First-principles data

* aqueous conversion of [Cu(C2H5O7P2)(H2O)4]⁻ (distorted square pyramidal, doublet, ligand bound by 1 phosphoryl O, protonated at alcohol O and phosphoryl O) to [Cu(C2H5O7P2)(H2O)2]⁻ (seesaw, doublet, ligand bound by 2 phosphoryl O, protonated at alcohol O and phosphoryl O), balanced by liquid water; ligand, in any protonation state: 1-hydroxyethane-1,1-diphosphonate: LC-ωPBE-D3(BJ)/SMD//B3LYP-D4 with no outer waters (remark: not checked against measurements) standard Gibbs energy change at 25 °C -15.3 kJ/mol
* aqueous conversion of [Co(NH2OH)(OH)(H2O)4]⁺ (octahedral, quartet, ligand bound by 1 amine N, protonated at O on N) to [Co(NH2OH)(OH)(H2O)3]⁺ (trigonal bipyramidal, quartet, ligand bound by 1 amine N, protonated at O on N), balanced by liquid water; ligand, in any protonation state: hydroxylamine: PBE0-D3(BJ)/SMD//B3LYP-D4 with no outer waters (remark: not checked against measurements) standard Gibbs energy change at 25 °C 10.2 kJ/mol
* the aqueous conversion of [BaF(H2O)7]⁺ (dodecahedral, singlet) to [BaF(H2O)7]⁺ (square antiprismatic, singlet): ωB97M-V/SMD//B3LYP-D4 with 12 explicit outer waters and a learned potential's vibrations (remark: not checked against measurements; unsure by about 10 kJ/mol) standard Gibbs energy change at 25 °C 6.0 kJ/mol
* aqueous conversion of [Ga(C4H5O6)(H2O)5]²⁺ (octahedral, singlet, ligand bound by 1 carboxyl O, protonated at alcohol O ×2 and carboxyl O) to [Ga(C4H5O6)(H2O)4]²⁺ (octahedral, singlet, ligand bound by 1 alcohol OH and 1 carboxyl O, protonated at alcohol O, carboxyl O and coordinated alcohol O), balanced by liquid water; ligand, in any protonation state: L-tartrate: PBE0-D3(BJ)/SMD//B3LYP-D4 with no outer waters (remark: not checked against measurements) standard Gibbs energy change at 25 °C 6.4 kJ/mol
* the aqueous conversion of [Pb(C6H5N3)(H2O)4]²⁺ (roughly square pyramidal, singlet, ligand bound by 1 ring N, protonated at ring N) to [Pb(C6H5N3)(H2O)3]²⁺ (seesaw, singlet, ligand bound by 1 ring N, protonated at ring N), balanced by liquid water; ligand, in any protonation state: benzotriazole: PBE0-D3(BJ)/SMD//B3LYP-D4 with no outer waters (remark: not checked against measurements) standard Gibbs energy change at 25 °C 0.7 kJ/mol
* aqueous conversion of [Co(C5H10NO2S)(H2O)3]⁺ (octahedral, quartet, ligand bound by 1 amine N, 1 carboxyl O and 1 thioether S) to [Co(C5H10NO2S)(H2O)2]⁺ (square pyramidal, quartet, ligand bound by 1 amine N, 1 carboxyl O and 1 thioether S), balanced by liquid water; ligand, in any protonation state: L-methioninate: LC-ωPBE-D3(BJ)/SMD//B3LYP-D4 with no outer waters (remark: not checked against measurements) standard Gibbs energy change at 25 °C 12.1 kJ/mol
* aqueous conversion of [Si(C7H4O3)(OH)3]⁻ (trigonal bipyramidal, singlet, ligand bound by 1 carboxyl O and 1 phenolic O) to [SiO(C7H4O3)(OH)]⁻ (tetrahedral, singlet, ligand bound by 1 carboxyl O and 1 phenolic O), balanced by liquid water; ligand, in any protonation state: salicylate: PBE0-D3(BJ)/SMD//B3LYP-D4 with no outer waters (remark: not checked against measurements) standard Gibbs energy change at 25 °C 23.2 kJ/mol
* aqueous conversion of [In(C7H5O3)(OH)(H2O)4]⁺ (octahedral, singlet, ligand bound by 1 carboxyl O, protonated at phenolic O) to [In(C7H5O3)(OH)(H2O)3]⁺ (octahedral, singlet, ligand bound by 2 carboxyl O, protonated at phenolic O), balanced by liquid water; ligand, in any protonation state: salicylate: r²SCAN-D4/SMD//B3LYP-D4 with no outer waters (remark: not checked against measurements) standard Gibbs energy change at 25 °C 3.4 kJ/mol
* aqueous conversion of [MoO3(C9H6NO)(H2O)]⁻ (distorted octahedral, singlet, ligand bound by 1 phenolic O and 1 ring N) to [MoO3(C9H6NO)]⁻ (trigonal bipyramidal, singlet, ligand bound by 1 phenolic O and 1 ring N), balanced by liquid water; ligand, in any protonation state: 8-hydroxyquinolinate: ωB97M-V/SMD//B3LYP-D4 with no outer waters (remark: not checked against measurements) standard Gibbs energy change at 25 °C -12.4 kJ/mol
* aqueous conversion of [Ca(H2PO4)(H2O)7]⁺ (dodecahedral, singlet, ligand bound by 1 phosphoryl O, protonated at phosphoryl O ×2) to [Ca(H2PO4)(H2O)5]⁺ (octahedral, singlet, ligand bound by 1 phosphoryl O, protonated at phosphoryl O ×2), balanced by liquid water; ligand, in any protonation state: phosphate: ωB97M-V/SMD//B3LYP-D4 with no outer waters (remark: not checked against measurements) standard Gibbs energy change at 25 °C 1.3 kJ/mol
* the aqueous conversion of [Sn(C6H5N3)(H2O)3]²⁺ (distorted seesaw, singlet, ligand bound by 1 ring N, protonated at ring N) to [Sn(C6H5N3)(H2O)2]²⁺ (trigonal pyramidal, singlet, ligand bound by 1 ring N, protonated at ring N), balanced by liquid water; ligand, in any protonation state: benzotriazole: r²SCAN-D4/SMD//B3LYP-D4 with no outer waters (remark: not checked against measurements) standard Gibbs energy change at 25 °C 15.1 kJ/mol
* the aqueous conversion of [Ce(HPO4)(H2O)8]⁺ (tricapped trigonal prismatic, doublet, ligand bound by 1 phosphoryl O, protonated at phosphoryl O) to [Ce(HPO4)(H2O)7]⁺ (dodecahedral, doublet, ligand bound by 1 phosphoryl O, protonated at phosphoryl O), balanced by liquid water; ligand, in any protonation state: phosphate: ωB97M-V/SMD//B3LYP-D4 with 12 explicit outer waters and a learned potential's vibrations (remark: not checked against measurements; unsure by about 10 kJ/mol) standard Gibbs energy change at 25 °C 12.0 kJ/mol
* aqueous conversion of [Co(NH2OH)2(H2O)4]²⁺ (octahedral, quartet, ligand bound by 1 O on N and 1 amine N, protonated at O on N and amine N) to [Co(NH2OH)2(H2O)3]²⁺ (trigonal bipyramidal, quartet, ligand bound by 2 O on N, protonated at amine N ×2), balanced by liquid water; ligand, in any protonation state: hydroxylamine: LC-ωPBE-D3(BJ)/SMD//B3LYP-D4 with no outer waters (remark: not checked against measurements) standard Gibbs energy change at 25 °C 19.1 kJ/mol
* aqueous conversion of [Sc(C2H6O7P2)(H2O)5]⁺ (capped trigonal prismatic, singlet, ligand bound by 2 phosphoryl O, protonated at alcohol O and phosphoryl O ×2) to [Sc(C2H6O7P2)(H2O)4]⁺ (octahedral, singlet, ligand bound by 2 phosphoryl O, protonated at alcohol O and phosphoryl O ×2), balanced by liquid water; ligand, in any protonation state: 1-hydroxyethane-1,1-diphosphonate: PBE0-D3(BJ)/SMD//B3LYP-D4 with no outer waters (remark: not checked against measurements) standard Gibbs energy change at 25 °C -8.3 kJ/mol
* the aqueous conversion of [PbF(H2O)3]⁺ (distorted seesaw, singlet) to [PbF(H2O)4]⁺ (square pyramidal, singlet), balanced by liquid water: PBE0-D3(BJ)/SMD//B3LYP-D4 with no outer waters (remark: not checked against measurements) standard Gibbs energy change at 25 °C 9.4 kJ/mol
* aqueous conversion of [TiF(H2O)5]³⁺ (octahedral, singlet) to [TiF(H2O)6]³⁺ (capped trigonal prismatic, singlet), equation balanced using liquid H2O: ωB97M-V/SMD//B3LYP-D4 with 12 explicit outer waters and a learned potential's vibrations (remark: not checked against measurements; unsure by about 10 kJ/mol) standard Gibbs energy change at 25 °C 41.0 kJ/mol
* the aqueous conversion of [GaCl5]²⁻ (trigonal bipyramidal, singlet) to [GaCl5(H2O)]²⁻ (octahedral, singlet), balanced by liquid water: ωB97M-V/SMD//B3LYP-D4 with no outer waters (remark: not checked against measurements) standard Gibbs energy change at 25 °C 23.4 kJ/mol
* aqueous conversion of [Ru(C4H4O6)(H2O)3] (octahedral, singlet, ligand bound by 1 alcohol OH and 2 carboxyl O, protonated at alcohol O and coordinated alcohol O) to [Ru(C4H4O6)(H2O)5] (octahedral, singlet, ligand bound by 1 carboxyl O, protonated at alcohol O ×2), balanced by liquid water; ligand, in any protonation state: L-tartrate: ωB97M-V/SMD//B3LYP-D4 with 12 explicit outer waters and a learned potential's vibrations (remark: not checked against measurements; unsure by about 10 kJ/mol; a structure keeps a stray imaginary mode) standard Gibbs energy change at 25 °C 5.0 kJ/mol
* aqueous conversion of [Cr(HPO4)(H2O)5]⁺ (octahedral, quartet, ligand bound by 1 phosphoryl O, protonated at phosphoryl O) to [Cr(H2PO4)(OH)(H2O)4]⁺ (octahedral, quartet, ligand bound by 1 phosphoryl O, protonated at phosphoryl O ×2), balanced by liquid water; ligand, in any protonation state: phosphate: ωB97M-V/SMD//B3LYP-D4 with no outer waters (remark: not checked against measurements) standard Gibbs energy change at 25 °C -4.0 kJ/mol
* aqueous conversion of [Hf(C2O4)(OH)2(H2O)3] (pentagonal bipyramidal, singlet, ligand bound by 2 carboxyl O) to [Hf(C2O4)(OH)2(H2O)4] (dodecahedral, singlet, ligand bound by 2 carboxyl O), balanced by liquid water; ligand, in any protonation state: oxalate: ωB97M-V/SMD//B3LYP-D4 with 12 explicit outer waters and a learned potential's vibrations (remark: not checked against measurements; unsure by about 10 kJ/mol) standard Gibbs energy change at 25 °C 15.0 kJ/mol
* the aqueous conversion of [In(H3SiO4)(OH)(H2O)4]⁺ (octahedral, singlet, ligand bound by 1 O, protonated at O ×3) to [In(H3SiO4)(OH)(H2O)5]⁺ (pentagonal bipyramidal, singlet, ligand bound by 1 O, protonated at O ×3), balanced by liquid water; ligand, in any protonation state: silicate: LC-ωPBE-D3(BJ)/SMD//B3LYP-D4 with no outer waters (remark: not checked against measurements) standard Gibbs energy change at 25 °C 23.1 kJ/mol
* aqueous conversion of [Ce(C2H4O2)(OH)(H2O)7]³⁺ (capped square antiprismatic, singlet, ligand bound by 1 carboxyl O, protonated at carboxyl O) to [Ce(C2H3O2)(H2O)8]³⁺ (capped square antiprismatic, singlet, ligand bound by 1 carboxyl O), balanced by liquid water; ligand, in any protonation state: acetate: ωB97M-V/SMD//B3LYP-D4 with 12 explicit outer waters and a learned potential's vibrations (remark: not checked against measurements; unsure by about 10 kJ/mol) standard Gibbs energy change at 25 °C 21.0 kJ/mol
* aqueous conversion of [Hf(C3H6NO2)(OH)3(H2O)] (distorted octahedral, singlet, ligand bound by 1 amine N and 1 carboxyl O) to [Hf(C3H6NO2)(OH)3(H2O)2] (capped trigonal prismatic, singlet, ligand bound by 1 amine N and 1 carboxyl O), balanced by liquid water; ligand, in any protonation state: L-alaninate: r²SCAN-D4/SMD//B3LYP-D4 with no outer waters (remark: not checked against measurements) standard Gibbs energy change at 25 °C 26.1 kJ/mol
* the aqueous conversion of [Co(O2)(H2O)5]⁺ (octahedral, quintet, ligand bound by 1 O) to [Co(O2)(H2O)4]⁺ (trigonal bipyramidal, quintet, ligand bound by 1 O), balanced by liquid water; ligand, in any protonation state: peroxide: r²SCAN-D4/SMD//B3LYP-D4 with no outer waters (remark: not checked against measurements; a ligand is largely a radical, so the oxidation state is only formal) standard Gibbs energy change at 25 °C 22.8 kJ/mol
* the aqueous conversion of [Cu(H2O)6]²⁺ (octahedral, doublet) to [Cu(H2O)4]²⁺ (square planar, doublet), balanced by liquid water: r²SCAN-D4/SMD//B3LYP-D4 with no outer waters (remark: not checked against measurements) standard Gibbs energy change at 25 °C 35.6 kJ/mol
* aqueous conversion of [Zn(C4H2O4)(H2O)5] (octahedral, singlet, ligand bound by 1 carboxyl O) to [Zn(C4H2O4)(H2O)3] (trigonal bipyramidal, singlet, ligand bound by 2 carboxyl O), balanced by liquid water; ligand, in any protonation state: maleate: LC-ωPBE-D3(BJ)/SMD//B3LYP-D4 with no outer waters (remark: not checked against measurements) standard Gibbs energy change at 25 °C -14.1 kJ/mol
* aqueous conversion of [CeF2(H2O)6]⁺ (dodecahedral, doublet) to [CeF2(H2O)5]⁺ (pentagonal bipyramidal, doublet), equation balanced using liquid H2O: ωB97M-V/SMD//B3LYP-D4 with no outer waters (remark: not checked against measurements) standard Gibbs energy change at 25 °C 3.5 kJ/mol
* the aqueous conversion of [Ru(C4H4O5)(H2O)4]⁺ (octahedral, doublet, ligand bound by 1 alcohol O and 1 carboxyl O, protonated at carboxyl O) to [Ru(C4H5O5)(OH)(H2O)4]⁺ (octahedral, doublet, ligand bound by 1 carboxyl O, protonated at alcohol O and carboxyl O), balanced by liquid water; ligand, in any protonation state: L-malate: PBE0-D3(BJ)/SMD//B3LYP-D4 with no outer waters (remark: not checked against measurements) standard Gibbs energy change at 25 °C 26.6 kJ/mol
* aqueous conversion of [BiCl2(H2O)6]⁺ (dodecahedral, singlet) to [BiCl2(H2O)4]⁺ (pentagonal pyramidal, singlet), equation balanced using liquid H2O: PBE0-D3(BJ)/SMD//B3LYP-D4 with no outer waters (remark: not checked against measurements) standard Gibbs energy change at 25 °C -7.7 kJ/mol
* the aqueous conversion of [TeF2(OH)2] (seesaw, singlet) to [TeF2(OH)2(H2O)] (square pyramidal, singlet), balanced by liquid water: r²SCAN-D4/SMD//B3LYP-D4 with no outer waters (remark: not checked against measurements) standard Gibbs energy change at 25 °C 7.3 kJ/mol
* the aqueous conversion of [Y(C4H4O6)(H2O)5]⁺ (dodecahedral, singlet, ligand bound by 1 alcohol OH and 2 carboxyl O, protonated at alcohol O and coordinated alcohol O) to [Y(C4H4O6)(H2O)4]⁺ (capped trigonal prismatic, singlet, ligand bound by 1 alcohol OH and 2 carboxyl O, protonated at alcohol O and coordinated alcohol O), balanced by liquid water; ligand, in any protonation state: L-tartrate: PBE0-D3(BJ)/SMD//B3LYP-D4 with no outer waters (remark: not checked against measurements) standard Gibbs energy change at 25 °C 4.7 kJ/mol
* aqueous conversion of [Ge(C3H2O4)(OH)3(H2O)]⁻ (distorted octahedral, singlet, ligand bound by 2 carboxyl O) to [Ge(C3H2O4)(OH)3]⁻ (trigonal bipyramidal, singlet, ligand bound by 2 carboxyl O), balanced by liquid water; ligand, in any protonation state: malonate: r²SCAN-D4/SMD//B3LYP-D4 with no outer waters (remark: not checked against measurements) standard Gibbs energy change at 25 °C -13.2 kJ/mol